Relaxed structures from a DFT study of the aqueous cleavage of the In-As bond of In(OH)2(H2O)-AsH2 (a cluster model of InAs) by acid hydrolysis with H3O⁺; 6 further explicit waters, hydrolysis

They can include metastable forms and fragments. Learned potentials proposed many of the starting structures.

The reactants' complex (1 As, 21 H, 1 In and 10 O atoms, charge +1, singlet), relaxed in B3LYP-D4 in a continuum of water:
33
pbc="F F F"
O 1.981 -0.431 -0.615
In 0.582 -1.612 0.668
O -0.675 -0.069 1.335
O 2.103 -0.831 2.392
As 0.96 -4.125 1.138
O -3.221 -1.734 -1.079
O 2.777 1.488 1.104
O 0.24 2.383 0.936
O -0.544 -1.806 -1.347
O 0.369 0.457 -2.58
O -2.845 0.732 -0.051
O -1.054 2.459 -1.466
H 1.507 -0.02 -1.386
H -0.858 -0.187 2.28
H 2.497 0.025 2.1
H 2.851 -1.436 2.516
H -0.52 -4.43 0.919
H 0.771 -3.927 2.641
H -3.681 -1.723 -1.932
H -1.536 -1.846 -1.263
H -3.204 -0.788 -0.772
H 1.929 2.003 1.087
H 3.506 2.126 1.068
H -0.117 1.465 1.146
H -0.112 2.967 1.625
H -0.144 1.254 -2.287
H -0.353 -1.031 -1.927
H 0.627 0.608 -3.502
H 2.391 0.313 -0.103
H -2.079 0.421 0.503
H -2.428 1.367 -0.668
H -0.567 2.596 -0.613
H -1.153 3.335 -1.867

The products' complex (1 As, 21 H, 1 In and 10 O atoms, charge +1, singlet), relaxed in B3LYP-D4 in a continuum of water:
33
pbc="F F F"
O 0.23 2.318 -1.305
In 0.876 0.404 -0.208
O -0.448 1.045 1.543
O 2.173 -0.169 -1.99
As -3.138 2.211 -0.883
O 2.458 1.419 0.69
O -0.564 -2.519 2.352
O 0.627 -2.206 -2.748
O -0.75 -0.624 -1.081
O 1.408 -1.495 0.848
O -2.29 -0.853 1.063
O 3.637 -0.529 2.044
H 0.517 2.339 -2.234
H -1.267 0.484 1.521
H 3.081 -0.412 -1.744
H -0.753 2.38 -1.33
H -4.235 3.166 -1.331
H -3.94 0.957 -1.195
H 3.004 1.854 0.018
H -3.546 2.244 0.581
H 2.209 -1.322 1.409
H -0.487 -2.268 3.285
H -1.317 -1.986 2.002
H 1.763 -0.979 -2.408
H 0.266 -2.185 -3.646
H -0.028 -1.709 -2.181
H -1.242 0.001 -1.635
H 0.702 -1.871 1.446
H -0.752 1.964 1.458
H -3.242 -0.766 0.909
H -1.84 -0.852 0.166
H 3.587 -0.34 2.993
H 3.301 0.298 1.588

An intermediate (1 As, 21 H, 1 In and 10 O atoms, charge +1, singlet), relaxed in B3LYP-D4 in a continuum of water:
33
pbc="F F F"
O -0.83 1.514 -1.004
In 0.632 0.025 -0.563
O 0.671 0.672 1.625
O -1.081 -1.379 -0.107
As 2.667 1.774 -1.226
O 1.907 -1.603 -0.152
O -0.724 -2.676 2.216
O -1.097 1.283 -3.629
O -1.799 0.897 2.666
O 0.474 -0.689 -2.751
O 1.798 -1.675 2.448
O -2.945 0.592 0.215
H -0.512 2.379 -0.707
H 1.11 -0.048 2.138
H -1.907 -0.851 0.012
H -0.958 -1.889 0.744
H 2.873 2.071 -2.687
H 2.57 3.175 -0.683
H 2.78 -1.425 -0.531
H 4.076 1.431 -0.824
H -2.361 0.847 1.855
H -0.723 -3.64 2.122
H -0.238 0.779 2.024
H -2.013 1.056 -3.849
H -1.097 1.489 -2.648
H -1.98 1.769 3.048
H 0.209 -2.433 2.431
H 0.08 -1.574 -2.822
H -0.139 -0.07 -3.238
H 2.601 -1.94 2.919
H 1.991 -1.733 1.456
H -3.799 0.792 -0.194
H -2.235 1.082 -0.306

The products' complex (1 As, 21 H, 1 In and 10 O atoms, charge +1, singlet), relaxed in B3LYP-D4 in a continuum of water:
33
pbc="F F F"
O 0.495 -1.67 0.749
In -0.759 -0.172 0.03
O 0.901 1.368 0.23
O -2.049 1.262 -0.809
As 3.591 -0.407 -0.875
O -1.021 1.592 -3.236
O -2.46 -1.68 -0.09
O 2.198 -1.061 2.667
O -1.404 0.49 2.12
O -0.023 -0.599 -2.083
O -4.235 -0.146 -1.341
O 1.011 1.311 2.935
H -0.022 -2.456 0.978
H 1.74 0.995 -0.121
H -1.459 1.653 -2.339
H -2.172 2.007 -0.202
H 4.226 -1.27 0.205
H 3.291 -1.585 -1.791
H -0.421 2.351 -3.284
H 1.065 1.531 1.194
H -0.246 0.186 -2.66
H -2.214 -2.504 -0.54
H -3.217 -1.283 -0.61
H 1.563 -1.327 1.93
H 3.064 -0.999 2.235
H -1.762 -0.239 2.652
H -0.594 0.812 2.602
H 0.944 -0.697 -2.106
H 4.914 -0.074 -1.55
H -3.491 0.512 -1.216
H -4.318 -0.265 -2.299
H 1.312 1.892 3.649
H 1.552 0.473 2.975
